{"formula": "ordered GeS0.2Te0.8", "sg": "Cm, No. 8", "case": "(0 1 0) surface plane, 4.2-Å-thick slab", "xc": "HSE06@PBE", "calculated direct band gap [eV]": 1.276}